HSE06+SOC run on Ge0.25Si0.75/Ge0.125Si0.875 heterostructure grown on Si(001) finished: conduction band offset of Ge0.125Si0.875 with respect to Ge0.25Si0.75 = -0.045 eV, valence band offset of Ge0.25Si0.75 with respect to Ge0.125Si0.875 = 0.131 eV, computed energy gap of Ge0.25Si0.75 = 0.935 eV, computed energy gap of Ge0.125Si0.875 = 1.022 eV
a dielectric-dependent hybrid+SOC run on Na0.5Ag0.5NbO3/NaTaO3 on SrTiO3(001) (remark: this method failed a lab check: barrier for electrons) finished: conduction band offset of NaTaO3 with respect to Na0.5Ag0.5NbO3 = 0.937 eV
HSE06+SOC run on GaSb0.875P0.125/InAs heterostructure grown on GaSb(001) finished: conduction band offset of InAs with respect to GaSb0.875P0.125 = -0.768 eV, valence band offset of GaSb0.875P0.125 with respect to InAs = 0.535 eV, computed energy gap of GaSb0.875P0.125 = 0.495 eV, computed energy gap of InAs = 0.263 eV
HSE06+SOC run on AlP/GaAs0.5P0.5 on GaP(001) finished: conduction band offset of GaAs0.5P0.5 with respect to AlP = 0.605 eV, valence band offset of AlP with respect to GaAs0.5P0.5 = -0.994 eV, computed energy gap of AlP = 2.204 eV, computed energy gap of GaAs0.5P0.5 = 1.816 eV
HSE06+SOC run on GaAs0.5625Sb0.4375/GaAs0.375Sb0.625 on InP(001) finished: conduction band offset of GaAs0.375Sb0.625 with respect to GaAs0.5625Sb0.4375 = 0.109 eV, valence band offset of GaAs0.5625Sb0.4375 with respect to GaAs0.375Sb0.625 = -0.151 eV, computed energy gap of GaAs0.5625Sb0.4375 = 0.690 eV, computed energy gap of GaAs0.375Sb0.625 = 0.648 eV
HSE06+SOC run on Ge/Si0.4375Ge0.4375Sn0.125 heterostructure grown on Ge(001) finished: conduction band offset of Si0.4375Ge0.4375Sn0.125 with respect to Ge = -0.089 eV, valence band offset of Ge with respect to Si0.4375Ge0.4375Sn0.125 = 0.144 eV, computed energy gap of Ge = 0.716 eV, computed energy gap of Si0.4375Ge0.4375Sn0.125 = 0.770 eV
HSE06+SOC run on ZnS0.875Te0.125/Zn0.8125Cd0.1875S on Zn0.8125Cd0.1875S(001) finished: conduction band offset of Zn0.8125Cd0.1875S with respect to ZnS0.875Te0.125 = -0.157 eV, valence band offset of ZnS0.875Te0.125 with respect to Zn0.8125Cd0.1875S = 0.572 eV, computed energy gap of ZnS0.875Te0.125 = 2.623 eV, computed energy gap of Zn0.8125Cd0.1875S = 3.038 eV
HSE06+SOC run on Al0.6875In0.3125P/AlP0.4375As0.5625 heterostructure grown on GaAs(001) finished: conduction band offset of AlP0.4375As0.5625 with respect to Al0.6875In0.3125P = -0.071 eV, valence band offset of Al0.6875In0.3125P with respect to AlP0.4375As0.5625 = -0.102 eV, computed energy gap of Al0.6875In0.3125P = 2.087 eV, computed energy gap of AlP0.4375As0.5625 = 1.914 eV
HSE06+SOC run on MgS0.5Se0.5/Zn0.75Mg0.25Se on InP(001) finished: conduction band offset of Zn0.75Mg0.25Se with respect to MgS0.5Se0.5 = -0.525 eV, valence band offset of MgS0.5Se0.5 with respect to Zn0.75Mg0.25Se = -0.922 eV, computed energy gap of MgS0.5Se0.5 = 3.788 eV, computed energy gap of Zn0.75Mg0.25Se = 2.341 eV
HSE06+SOC run on Zn0.4375Cd0.5625Se0.625Te0.375/ZnTe heterostructure grown on ZnTe(001) finished: conduction band offset of ZnTe with respect to Zn0.4375Cd0.5625Se0.625Te0.375 = 0.977 eV, valence band offset of Zn0.4375Cd0.5625Se0.625Te0.375 with respect to ZnTe = -0.366 eV, computed energy gap of Zn0.4375Cd0.5625Se0.625Te0.375 = 1.378 eV, computed energy gap of ZnTe = 1.989 eV
HSE06+SOC run on Al0.125Ga0.875As0.75P0.25/Ga0.9375In0.0625As heterostructure grown on In0.625Al0.375P(110) finished: conduction band offset of Ga0.9375In0.0625As with respect to Al0.125Ga0.875As0.75P0.25 = -0.183 eV, valence band offset of Al0.125Ga0.875As0.75P0.25 with respect to Ga0.9375In0.0625As = -0.126 eV, computed energy gap of Al0.125Ga0.875As0.75P0.25 = 1.337 eV, computed energy gap of Ga0.9375In0.0625As = 1.028 eV
HSE06+SOC run on Ga0.4375In0.5625As/In0.75Al0.25As0.4375P0.5625 heterostructure grown on InP(110) finished: conduction band offset of In0.75Al0.25As0.4375P0.5625 with respect to Ga0.4375In0.5625As = 0.426 eV, valence band offset of Ga0.4375In0.5625As with respect to In0.75Al0.25As0.4375P0.5625 = 0.369 eV, computed energy gap of Ga0.4375In0.5625As = 0.608 eV, computed energy gap of In0.75Al0.25As0.4375P0.5625 = 1.404 eV
HSE06+SOC run on AlSb0.1875As0.8125/Ga0.6875In0.3125As heterostructure grown on InP(001) finished: conduction band offset of Ga0.6875In0.3125As with respect to AlSb0.1875As0.8125 = -0.618 eV, valence band offset of AlSb0.1875As0.8125 with respect to Ga0.6875In0.3125As = -0.285 eV, computed energy gap of AlSb0.1875As0.8125 = 1.491 eV, computed energy gap of Ga0.6875In0.3125As = 0.589 eV
HSE06+SOC run on Al0.25In0.75As/In0.4375Al0.5625As0.375Sb0.625 heterostructure grown on GaSb(001) finished: conduction band offset of In0.4375Al0.5625As0.375Sb0.625 with respect to Al0.25In0.75As = 0.739 eV, valence band offset of Al0.25In0.75As with respect to In0.4375Al0.5625As0.375Sb0.625 = -0.279 eV, computed energy gap of Al0.25In0.75As = 0.631 eV, computed energy gap of In0.4375Al0.5625As0.375Sb0.625 = 1.091 eV
HSE06+SOC run on Ga0.25Al0.75N/Ga0.0625Al0.9375N heterostructure grown on AlN(0001) finished: conduction band offset of Ga0.0625Al0.9375N with respect to Ga0.25Al0.75N = 0.329 eV, computed energy gap of Ga0.25Al0.75N = 5.042 eV, computed energy gap of Ga0.0625Al0.9375N = 5.474 eV
HSE06+SOC run on In0.9375Al0.0625As0.75P0.25/InP0.5625As0.4375 heterostructure grown on InAs(110) finished: conduction band offset of InP0.5625As0.4375 with respect to In0.9375Al0.0625As0.75P0.25 = 0.028 eV, valence band offset of In0.9375Al0.0625As0.75P0.25 with respect to InP0.5625As0.4375 = 0.073 eV, computed energy gap of In0.9375Al0.0625As0.75P0.25 = 0.513 eV, computed energy gap of InP0.5625As0.4375 = 0.614 eV